Calculations on Ba3Mg4La in P4/mmm with HSE06 (remark: doubtful: it includes the strain energy of another functional's geometry) yield an enthalpy of formation of -0.08 eV atom⁻¹.

With r2SCAN, we obtain for a neutral In-on-Sb antisite (site 1 of 2) in As1 In4 Sb3 in #2 (32-atom supercell, elemental reference states) an E_form of 0.00 eV.